Simulation summary

ωB97M(2)//PBE0-D3(BJ) run on gas-phase reaction Hf(NMe2)(OiPr)3 → Hf(NMe2)(OiPr)2 + OiPr (remark: not checked against measurements) finished: BDE_298 = 500.6 kJ/mol
r2SCAN-D4//PBE0-D3(BJ) run on the gas-phase reaction TiCl4(PMe3) → TiCl4 + PMe3 (remark: not checked against measurements) finished: BDE_298 = 79.0 kJ/mol
PBE0-D3(BJ) run on gas-phase reaction PbF4 → PbF3 + F finished: BDE_298 = 285.2 kJ/mol, ΔrS(298 K, 1 bar) = 149 J/(mol K)
r2SCAN-D4//PBE0-D3(BJ) run on gas-phase reaction PCl2(hmds) → PCl2 + hmds, hmds: bis(trimethylsilyl)amido (remark: not checked against measurements) finished: BDE_298 = 326.9 kJ/mol
ωB97M(2)//PBE0-D3(BJ) run on gas-phase reaction ZnCl(NSi2H6) → ZnCl + NSi2H6, NSi2H6: disilylamido (remark: not checked against measurements) finished: BDE_298 = 387.4 kJ/mol
CCSD(T)//PBE0-D3(BJ) run on the gas-phase reaction BiH2Me → BiH2 + Me (remark: not checked against measurements) finished: BDE_298 = 203.8 kJ/mol
r2SCAN-D4//PBE0-D3(BJ) run on gas-phase reaction SnH3(NH2) → SnH3 + NH2 (remark: not checked against measurements) finished: BDE_298 = 288.1 kJ/mol
CCSD(T)//PBE0-D3(BJ) run on the gas-phase reaction HfHCl3 → HfCl3 + H (remark: not checked against measurements) finished: BDE_298 = 318.7 kJ/mol
ωB97M-V//PBE0-D3(BJ) run on the gas-phase reaction TaBr2 → TaBr + Br (remark: a ground state's spin is unsure; spin-orbit coupling is treated only roughly) finished: BDE_298 = 432.5 kJ/mol, reaction Gibbs free energy at 298 K and 1 bar = 397 kJ/mol, reaction Gibbs free energy at 500 K and 1 bar = 371 kJ/mol, reaction Gibbs free energy at 700 K and 1 bar = 345 kJ/mol
ωB97M-V//PBE0-D3(BJ) run on gas-phase reaction Mo(CO)5(OH2) → Mo(CO)5 + H2O (remark: this method missed its lab check) finished: BDE_298 = 73.5 kJ/mol, reaction Gibbs free energy at 298 K and 1 bar = 39 kJ/mol, reaction Gibbs free energy at 500 K and 1 bar = 14 kJ/mol, reaction Gibbs free energy at 700 K and 1 bar = -11 kJ/mol
r2SCAN-D4//PBE0-D3(BJ) run on gas-phase reaction Ru(PF3)5 → Ru(PF3)4 + PF3 (remark: this method missed its lab check) finished: BDE_298 = 184.5 kJ/mol
ωB97M-V//PBE0-D3(BJ) run on the gas-phase reaction HfPh(OMe)3 → Hf(OMe)3 + Ph (remark: not checked against measurements) finished: BDE_298 = 367.7 kJ/mol, reaction Gibbs free energy at 298 K and 1 bar = 309 kJ/mol, reaction Gibbs free energy at 500 K and 1 bar = 266 kJ/mol, reaction Gibbs free energy at 700 K and 1 bar = 224 kJ/mol